First-principles data

[HSE06] tetradymite-type Sb2Te2Se [R-3m]: in-plane averaged m_h* at the HSE06 level = 0.07 m0